First-principles data

According to optB86b-vdW, a neutral gallium vacancy (site 1 of 2) in hexagonal Ag3Li3Ga2 (P-6m2) (24-atom cell, chemical potentials of the pure elements) (remark: doubtful: it includes the strain energy of another functional's geometry) has a defect formation enthalpy ΔH_f of 0.74 eV.

According to GGA-PBEsol, a (100) film of Zr4PtZn (about 11 Å thick ({001} on the underlying tetragonal axes), with Hf for the outermost Zr) has an average nearest-neighbor distance ⟨d_NN⟩ of 2.751 angstrom, a vertical distance between the top and bottom atoms of 8.879 angstrom and a d_NN between a substituted site and the rest of the film of 2.601 angstrom.

According to GGA-PBEsol, the (11-20) surface of wurtzite InN (P63mc) (5.4 Å film) has an ionization energy of 5.26 eV.

According to GGA-PBE, a thin film exposing the (100) face of Pd3In (t_film ≈ 8 Å, surface ∥ parent {110}_tet, Ta replacing the outermost In) has a work function φ of 4.42 eV.

At the r2SCAN+rVV10 level, Sn4Si3GeO16 (Immm) shows a ΔH_f of -2.21 eV per atom.

According to GGA-PBE, tungsten-site vanadium in trigonal NbWSe2Te2 (P3m1) (substituted fraction x = 1/4) (remark: doubtful: it includes the strain energy of another functional's geometry) has a substitutional energy of -0.61 eV.

According to GGA-PBEsol, NiAs-type AuSn(11-20) surface (4.3 Å thick film) (remark: doubtful) has a shortest interatomic contact of 2.733 angstrom.

At the PBE+D3(BJ) level, Ge substituting for P (8-fold site) in K8LiAlP4 (C2/m) (25% Ge) shows a theoretical HOMO-LUMO gap of 0.000 eV.

At the r²SCAN level, carbon-site nitrogen (3-fold site) in rhombohedral ZrSiC2 (R3m) (substituted fraction x = 1/14) shows a theoretical largest energy gap near the Fermi level of 1.458 eV and a theoretical HOMO-LUMO gap of 0.000 eV.

According to GGA-PBEsol, SrZrO3 (Pnma) has a theoretical largest energy gap near the Fermi level of 3.658 eV and a theoretical HOMO-LUMO gap of 3.658 eV.

According to r²SCAN, G-phase MnAl12 has a density of states N(E) averaged over approximately E_F ± 0.4 eV of 0.269 states/eV per atom.

At the GGA-PBE level, monoclinic Ga3AlN2P2(010) surface (Cm) (8.8 Å thick film) shows an ionization energy of 5.33 eV.